- a single W adatom on monolayer h-BN under 3% of biaxial tension: r²SCAN+rVV10 (remark: this method missed its lab check on barriers; functionals disagree on its spin) Ea for hopping along the fast-diffusion direction 0.008 eV
- NiAl thermal ALD (Ni(CO)4/purge/Al(CH3CH(CH2)CH3)3/purge) on Al-terminated NiAl(100), doses: 10 Pa for 2 s then 100 Pa for 10 s, with 5 s purges: a mean-field microkinetic model on rev-vdW-DF2 (worse than guessing on published processes) (remark: this model missed its lab check; growth from the precursor alone may be false; the model has no sink for the precursor's carbon, so any that stays limits growth; saturation is unsure, as dense layers rebuild the surface; unlimited, CVD-like growth from an endless supply of gas, off the film's composition, with solid C favoured; the amount may depend on the film's assumed reach; the co-reactant alone keeps depositing its own metal) net Al GPC at 300 °C 2500 atoms/nm², net Ni GPC at 300 °C 190 atoms/nm²
- a-InGaZnO4 at a low density of 4.75 g/cm³, O atom (neighbours Ga at 1.87 Å (which has 4 O), In at 2.07 Å (5 O), In at 2.24 Å (6 O); 1.81 Å from the defect) at an O vacancy (charge +2; the missing O was bonded to 2 In and 1 Ga; nearest metals Ga at 2.1 Å, In at 2.3 Å, In at 3.2 Å, In at 3.2 Å and Zn at 4.0 Å), broadening of 1 eV, energy axis shifted so the ZnO peak matches experiment: LAK with a full core hole on r²SCAN geometries (remark: not checked against measurements; a learned potential made the glass; includes a lasting rearrangement of the glass) absolute height of the 1st of 4 peaks in the oxygen K-edge absorption spectrum 1.06 Mb, σ_abs at O K-edge peak 2 of 4 0.88 Mb, O K-edge absorption cross section at the 3rd of 4 peaks 0.56 Mb, O K-edge XAS peak cross-section (peak 4 of 4) 0.50 Mb
- adsorbate-free Ta(110), C atom (in C2H5N; bonded to 3 H and N) of reacted SiMe2(NMe2)2 (split into C4H12NSi (on Ta), C2H5N (on Ta) and H (on Ta)), surface coverage 0.81 nm⁻²: r²SCAN ΔSCF on r²SCAN+rVV10 geometries (remark: not checked against measurements; other products may be lower) EB(C 1s) + Φ(adsorbate-free surface) − EB(C 1s, C bonded to 3 H and N in SiMe2(NMe2)2 gas) -0.58 eV, initial-state part of the C 1s shift (relative to C bonded to 3 H and N in gaseous SiMe2(NMe2)2, after adding the adsorbate-free surface's work function) 1.81 eV, final-state (screening) part of the C 1s shift (relative to C bonded to 3 H and N in gaseous SiMe2(NMe2)2, after adding the adsorbate-free surface's work function) -2.39 eV
- an isolated pair of neutral Hf and Tl atoms, lowest electronic state found, head-on collision, by centre-of-mass energy: scalar-relativistic MP2 (remark: not checked against measurements; lacks spin-orbit coupling, which matters here) classical turning point at 1 eV 2.190 Å, classical turning point at 3 eV 2.069 Å, classical turning point at 10 eV 1.838 Å, classical turning point at 100 eV 1.269 Å
- orthorhombic TiSi2 (titanium disilicide) in Fddd, free-standing 0.87 nm thick (111) film, shortest axis a, longest axis c, slab of 14 atomic planes terminated by Si on both sides, cut 0.28 Å above the next Si plane, top face carrying an ordered N layer at 4.4 atoms nm⁻², at 300 K with current in the [1-10] direction: r²SCAN (remark: not checked against measurements) ballistic conductance per unit width at E − EF = -0.2 eV 4.74 G₀/nm, ballistic conductance per unit width at E − EF = -0.1 eV 4.55 G₀/nm, ballistic conductance per unit width at E − EF = +0.1 eV 4.52 G₀/nm, ballistic conductance per unit width at E − EF = +0.2 eV 4.14 G₀/nm
- reaction Hf(NH2)(Cp)* → HfCp(NH)* + H* on Hf/N-terminated HfN(100): rev-vdW-DF2 (remark: this method puts whole depositions too far uphill) reaction energy with each species adsorbed separately -0.20 eV
- monoclinic zirconia in P21/c, Sr_Zr–Cl_O center, charge -2, spin 1/2, on the O site with 3 Zr at a mean 2.09 Å, about C1 symmetry, nucleus: Zr with 6 O at 2.03 to 2.30 Å and 1 Cl at 2.49 Å, with the most spin: r²SCAN on HSE06 geometries Voronoi spin population of the atom 0.360 electrons